Computed values

| Compound | Symmetry | Case | experiment | Method | Result |
|---|---|---|---|---|---|
| InGa2AlSb4 | C2/m | - | - | DFT (LDA) | density of states within about 0.2 eV of the Fermi level 0.532 states/eV per atom |
| Sc2TiN | Immm | on the lattice of Sc2ZrN | - | rev-vdW-DF2 | density of states within about 0.2 eV of the Fermi level 0.979 states/eV per atom; mean Fermi velocity 2.085 10⁵ m/s |
| TiAgZnSn | P4mm | - | - | DFT-r2SCAN | density of states within about 0.2 eV of the Fermi level 0.501 states/eV per atom; mean Fermi velocity 3.699 10⁵ m/s; Drude plasma energy (mean over directions) 3.667 eV; Drude plasma energy (in the basal plane) 4.301 eV; Drude plasma energy (along c) 1.829 eV; resistivity times mean free path, ρλ (mean over directions) 17.04 10⁻¹⁶ Ω m² |
| MnAu2 | Immm | - | MnAu2 (tetragonal, I4/mmm): ordered moment = 3.04 μB (for Mn, 290 K) | DFT-PBEsol | density of states within about 0.2 eV of the Fermi level 0.312 states/eV per atom; mean Fermi velocity 8.073 10⁵ m/s; spin polarisation near the Fermi level -0.34 %; largest spin moment on one atom 3.866 μB |